Calculated properties

Ag (silver) [Fm-3m], v_Ag-mediated Cr_Ag diffusion, fcc by r²SCAN => 3D migration energy barrier Em 0.67 eV, energy of the highest saddle point for an impurity jump 0.67 eV, activation energy for diffusion 1.53 eV, E_form(vacancy) 0.86 eV, impurity-vacancy binding energy (positive for attraction) 0.00 eV [experimental value: Ag (phase not stated): activation energy of diffusion = 210 kJ/mol (polycrystal, for Cr, 1023 to 1215 K, radiotracer)]
Si2N2O (disilicon dinitride oxide) [Cmc2_1], migration of the Fe interstitial, orthorhombic, q = +2, unpaired electrons: 4 by HSE => migration barrier height along [0 0 1] 0.60 eV
In2O3 (indium oxide), migration of the vanadium interstitial, bixbyite, q = +5 by r²SCAN (remark: this method missed its lab check) => energy barrier for migration in three dimensions 1.62 eV
HfO2 (hafnium oxide), v_O-mediated N_O diffusion, monoclinic, q = +1 by r²SCAN (remark: this method missed its lab check) => E_mig for diffusion along [1 -1 0] 2.29 eV
SnO2, N migration by the interstitial mechanism, rutile, charge +1, unpaired electrons: 2 by r²SCAN (remark: If the spin changes on the way, to 0 unpaired electrons, the barrier in r2SCAN could be as low as 1.06 eV; If the spin changes on the way, to 0 unpaired electrons, the barrier in HSE06 could be as low as 1.03 eV; this method missed its lab check) => E_mig for diffusion along [1 -1 0] 1.34 eV
SiC (silicon carbide), migration of the H interstitial, 4H, q = -1 by RPA+ on HSE06's orbitals (remark: this method missed its lab check) => activation energy for migration in the (0 0 1) plane 2.49 eV
AlAs (aluminum arsenide) [F-43m], migration of the Hf interstitial, zinc-blende, q = +1, unpaired electrons: 3 by HSE (remark: If the spin changes on the way, to 1 unpaired electrons, the barrier in r2SCAN could be as low as 1.39 eV) => 3D migration energy barrier Em 2.08 eV
Ba2CrNbS6 [C2/m], v_S migration, ion charge: -2, path: the easiest by r²SCAN on a learned potential's paths => activation barrier for hopping 0.70 eV
ordered In0.5Ga0.5As, migration of the F interstitial, ordered zinc-blende, q = -1 by CCSD(T) embedded in RPA+ (remark: The lowest form's or the saddle's largest moves, in the smaller cell and then in HSE06, add up to over 0.8 Å, so HSE06's value is less sure; The program warned of gap_may_close; The region's orbitals weren't clearly set apart from the rest in both structures, so the two regions may not be alike; not checked against measurements) => activation energy for migration in the (0 0 1) plane 0.68 eV
Ga2O3, Ge migration by the interstitial mechanism, β-phase, charge +2 by r²SCAN (remark: this method missed its lab check) => E_mig for diffusion along [0 1 0] 0.80 eV
ZrO2 [P21/c], Cl migration by the vacancy mechanism, monoclinic, on O's site, paired with a vacancy of O, charge +3 by r²SCAN => (1 0 0) in-plane migration barrier 1.86 eV, energy of the highest saddle point for an impurity jump 1.55 eV, upper bound on the 3D migration barrier 2.21 eV
GaP, Al migration by the interstitial mechanism, zinc-blende, charge +1 by RPA+ on HSE06's orbitals => energy barrier for migration in three dimensions 1.33 eV
LaAlO3 (lanthanum aluminate) [R-3c], migration of the Zr interstitial, rhombohedral, q = +4 by HSE (remark: In r2SCAN a form with the displaced host atom further from the guest, or the host further rearranged, lies up to 0.5 eV below the lowest compact form) => 3D migration energy barrier Em 3.19 eV
MgO (magnesium oxide), migration of the Ni interstitial, rock-salt, q = 0 by HSE (remark: this method missed its lab check) => energy barrier for migration in three dimensions 0.58 eV
MoN [P63/mmc], N migration by the vacancy mechanism, path: the easiest by r²SCAN on a learned potential's paths => activation barrier for hopping 2.13 eV
Sc2O3 (scandium oxide), v_O-mediated N_O diffusion, bixbyite, q = -1 by RPA+ on HSE06's orbitals (remark: this method missed its lab check) => energy barrier for migration in three dimensions 3.07 eV
WSe2 (tungsten diselenide) [P6_3/mmc], migration of the He interstitial, bulk 2H, q = 0 by r²SCAN => (0 0 1) in-plane migration barrier 0.91 eV
C, Mo migration by the interstitial mechanism, diamond-cubic, charge 0 by CCSD(T) embedded in RPA+ (remark: At the highest saddle the closed shell isn't the lowest electronic state; The program warned of excitonic_instability) => energy barrier for migration in three dimensions 4.24 eV
Y2O3 (yttrium oxide), migration of the Cl interstitial, bixbyite, q = -1 by RPA+ on r²SCAN's orbitals (remark: this method missed its lab check) => energy barrier for migration in three dimensions 2.02 eV
Ba2CoGe2O7 [P-421m], Ba migration by the vacancy mechanism, charge: 2, path: the easiest by HSE06 on a learned potential's paths => activation barrier for hopping 0.94 eV
CaF2 (calcium fluoride), migration of the Ni interstitial, fluorite-type, q = 0 by RPA+ on r²SCAN's orbitals (remark: this method missed its lab check) => energy barrier for migration in three dimensions 0.70 eV
GeO2 (germanium dioxide), migration of the B interstitial, α-quartz, q = +1 by HSE (remark: this method missed its lab check) => energy barrier for migration in three dimensions 2.89 eV
BAs (boron arsenide), migration of the Pd interstitial, zinc-blende, q = 0 by r²SCAN (remark: this method missed its lab check) => energy barrier for migration in three dimensions 1.06 eV
TiO2 (titanium dioxide) [P4_2/mnm], migration of the vanadium interstitial, rutile, q = +5 by r²SCAN (remark: In r2SCAN a form with the displaced host atom further from the guest, or the host further rearranged, lies up to 0.3 eV below the lowest compact form) => migration barrier height along [0 0 1] 0.33 eV, upper bound on the 3D migration barrier 1.26 eV
KRaGdWO6 [F-43m], migration of the O interstitial, ion charge: -2, path: the easiest by r²SCAN on a learned potential's paths => activation barrier for hopping 1.26 eV
BN (boron nitride), migration of the Zn interstitial, zinc-blende, q = 0 by RPA+ on r²SCAN's orbitals (remark: At the highest saddle the closed shell isn't the lowest electronic state; this method missed its lab check) => energy barrier for migration in three dimensions 4.38 eV
ordered Si0.5Ge0.5 [F-43m], migration of the B interstitial, ordered zinc-blende, q = -1 by r²SCAN => 3D migration energy barrier Em 0.59 eV
HfMo2 [Fd-3m], Mo migration by the interstitial mechanism, path: the easiest by r²SCAN on a learned potential's paths => activation barrier for hopping 0.47 eV
Al2O3 (alumina), migration of the Ag interstitial, corundum, q = +1 by HSE (remark: this method missed its lab check) => activation energy for migration in the (0 0 1) plane 1.54 eV
SiO2, Ag migration by the interstitial mechanism, α-quartz, charge +1 by CCSD(T) embedded in RPA+ (remark: this method missed its lab check) => E_mig for diffusion along [0 0 1] 0.07 eV
ordered Hf0.5Zr0.5O2 [Pc], migration of the In interstitial, ordered ferroelectric, q = +1 by r²SCAN => migration barrier height along [1 0 0] 1.41 eV, (0 1 0) in-plane migration barrier (upper bound) 1.49 eV, upper bound on the 3D migration barrier 1.91 eV
GaN (gallium nitride), migration of the Zr interstitial, wurtzite, q = +4 by CCSD(T) embedded in RPA+ (remark: In r2SCAN a form with the displaced host atom further from the guest, or the host further rearranged, lies up to 0.2 eV below the lowest compact form; this method missed its lab check) => activation energy for migration in the (0 0 1) plane 1.58 eV